With PBEsol, we obtain for a (110)-oriented surface of Au<sub>3</sub>Ge<sub>2</sub> [P-1] (thickness t = 8.9 Å) an E<sub>vac</sub> − E<sub>F</sub> of 4.81 eV.
With rMGGAC, we obtain for a (110)-oriented surface of GaNi<sub>2</sub>Hf [Fm-3m] (thickness t = 8.5 Å) an E<sub>vac</sub> − E<sub>F</sub> of 4.13 eV.
Calculations on a (010)-oriented surface of Rh<sub>2</sub>B [Pnma] (thickness t = 3.8 Å) with HISS+SOC yield an E<sub>vac</sub> − E<sub>F</sub> of 4.75 eV.
With PBEsol, we obtain for the (010) surface of HfZr2TiN2 [Amm2] (3.8 Å film) an E<sub>vac</sub> − E<sub>F</sub> of 3.58 eV.